First-principles data

Task: estimate the r2SCAN meta-GGA result for MgSn₂CdS₄ (space group No. 65).
Answer: longest distance from Sn to its first shell of neighbours 2.795 Å

Task: estimate the DFT (PBEsol) result for TiMo₂SnSe₈ (space group No. 12) (uniaxial strain ∥ [001]: -2%).
Answer: longest distance from Sn to its first shell of neighbours 2.737 Å and mean transverse strain 0.452 %

Q: What does DFT (PBE) give for Sn₃Ge₄Si₃ (space group No. 8) (biaxially strained by +0.8% in the (100) plane)?
A: The longest distance from Sn to its first shell of neighbours is 2.696 Å and the strain normal to the (100) plane is -0.409 %.

Q: What does r2SCAN meta-GGA give for PdSn4 (space group Ccce)?
A: The longest distance from Sn to its first shell of neighbours is 2.810 Å.

Task: estimate the DFT (PBE) result for Na₆Sn₂S₇ (space group No. 15) (biaxially strained by -1.5% in the (100) plane).
Answer: longest distance from Sn to its first shell of neighbours 2.469 Å and strain normal to the (100) plane 2.352 %

Task: estimate the DFT (PBEsol) result for Pb₂HfSnO₆ (space group No. 25) (uniaxial strain ∥ [100]: -0.8%).
Answer: longest distance from Sn to its first shell of neighbours 2.150 Å and mean transverse strain 0.213 %

Task: estimate the DFT (PBE) result for PbSnO3 (space group Amm2) (-3% uniaxial strain along [001]).
Answer: longest distance from Sn to its first shell of neighbours 2.106 Å and mean transverse strain 0.738 %

Q: What does r2SCAN meta-GGA give for GeSi₂C₂Sn (space group No. 44) (biaxially strained by -0.75% in the (010) plane)?
A: The longest distance from Sn to its first shell of neighbours is 2.401 Å and the strain normal to the (010) plane is 0.540 %.

Task: estimate the r2SCAN meta-GGA result for Ge₉SnSi₂ (space group No. 8) (uniaxial strain ∥ [010]: +4.5%).
Answer: longest distance from Sn to its first shell of neighbours 2.614 Å and mean transverse strain -0.778 %

Task: estimate the DFT (PBE) result for Ag₁₁CuSn₄ (space group No. 38) (biaxially strained by +1.6% in the (001) plane).
Answer: longest distance from Sn to its first shell of neighbours 3.108 Å and strain normal to the (001) plane -2.168 %

Task: estimate the DFT (PBE) result for Ag₂NiSn (space group No. 6) (biaxially strained by +3.6% in the (001) plane).
Answer: longest distance from Sn to its first shell of neighbours 3.411 Å and strain normal to the (001) plane -3.502 %

Task: estimate the DFT (PBEsol) result for SnGeSeS₃ (space group No. 1) (uniaxial strain ∥ [001]: -1.5%).
Answer: longest distance from Sn to its first shell of neighbours 2.539 Å and mean transverse strain 0.777 %

Task: estimate the PBE+D3(BJ) result for SnPtS₄ (space group No. 10) (biaxially strained by -0.75% in the (001) plane).
Answer: longest distance from Sn to its first shell of neighbours 2.575 Å and strain normal to the (001) plane 0.326 %

Q: What does DFT-LDA give for Hf₃SnO₈ (space group No. 38) (biaxially strained by +2.4% in the (001) plane)?
A: The longest distance from Sn to its first shell of neighbours is 2.088 Å and the strain normal to the (001) plane is -1.050 %.

Task: estimate the r2SCAN meta-GGA result for Li7Sn2 (space group Cmmm) (+1.5% uniaxial strain along [010]).
Answer: longest distance from Sn to its first shell of neighbours 3.460 Å

Task: estimate the DFT (PBEsol) result for PtPdSn₈ (space group No. 21) (uniaxial strain ∥ [100]: +2%).
Answer: longest distance from Sn to its first shell of neighbours 2.810 Å and mean transverse strain -0.599 %

Q: What does r2SCAN meta-GGA give for lead tin fluoride (PbSnF₄) (space group No. 20) (biaxially strained by +1% in the (010) plane)?
A: The longest distance from Sn to its first shell of neighbours is 2.291 Å and the strain normal to the (010) plane is -0.157 %.

Q: What does DFT (PBE) give for SnSi7C8 (space group Pm) (+0.75% biaxial strain in the (001) plane)?
A: The longest distance from Sn to its first shell of neighbours is 2.141 Å and the strain normal to the (001) plane is -0.167 %.

Q: What does DFT (PBEsol) give for Sr3Al2Sn2 (space group Immm) (+3% biaxial strain in the (001) plane)?
A: The longest distance from Sn to its first shell of neighbours is 2.747 Å and the strain normal to the (001) plane is -1.425 %.

Q: What does DFT (PBEsol) give for CaPtCdSn (space group No. 38) (biaxially strained by +3% in the (010) plane)?
A: The longest distance from Sn to its first shell of neighbours is 3.529 Å and the strain normal to the (010) plane is -2.881 %.

Q: What does DFT (PBEsol) give for Pt₃Zn₃Sn₂ (space group No. 25) (biaxially strained by -1% in the (010) plane)?
A: The longest distance from Sn to its first shell of neighbours is 3.248 Å and the strain normal to the (010) plane is 1.266 %.

Task: estimate the r2SCAN meta-GGA result for Au₃CuSn₄ (space group No. 10) (biaxially strained by -0.8% in the (010) plane).
Answer: longest distance from Sn to its first shell of neighbours 2.962 Å and strain normal to the (010) plane 0.956 %

Q: What does DFT (PBEsol) give for SnSi3CGe3 (space group Cm) (-1% uniaxial strain along [100])?
A: The longest distance from Sn to its first shell of neighbours is 2.245 Å and the mean transverse strain is 0.225 %.

Task: estimate the DFT (PBEsol) result for Pb₂ZrSnO₆ (space group No. 38).
Answer: longest distance from Sn to its first shell of neighbours 2.119 Å

Task: estimate the DFT-LDA result for mohite (dicopper tin trisulfide) (uniaxial strain ∥ [010]: -2.4%).
Answer: longest distance from Sn to its first shell of neighbours 2.496 Å and mean transverse strain 0.808 %

Q: What does rev-vdW-DF2 give for Sn₆SSe₅ (space group No. 38)?
A: The longest distance from Sn to its first shell of neighbours is 3.041 Å.

Task: estimate the DFT (PBE) result for SnZrGe₂Si₂N₈ (space group No. 6) (biaxially strained by -3% in the (010) plane).
Answer: longest distance from Sn to its first shell of neighbours 2.044 Å and strain normal to the (010) plane 1.290 %

Task: estimate the DFT (PBEsol) result for Li2Sn2O5 (space group Ccc2) (+1.5% uniaxial strain along [010]).
Answer: longest distance from Sn to its first shell of neighbours 2.006 Å and mean transverse strain -0.698 %

Task: estimate the DFT (PBEsol) result for SnGeSb4Te8 (space group Cm) (+2.4% biaxial strain in the (001) plane).
Answer: longest distance from Sn to its first shell of neighbours 3.413 Å and strain normal to the (001) plane -1.511 %

Task: estimate the DFT (PBE) result for strontium stannate (SrSnO₃) (space group No. 74).
Answer: longest distance from Sn to its first shell of neighbours 2.084 Å

Task: estimate the DFT (PBE) result for Sr₂ZrSnO₆ (space group No. 12) (biaxially strained by +0.75% in the (001) plane).
Answer: longest distance from Sn to its first shell of neighbours 2.097 Å and strain normal to the (001) plane -0.548 %

Task: estimate the PBE+D3(BJ) result for ZnSnO₂ (space group No. 25) (external pressure of 2 GPa).
Answer: longest distance from Sn to its first shell of neighbours 2.261 Å and change in volume -6.936 %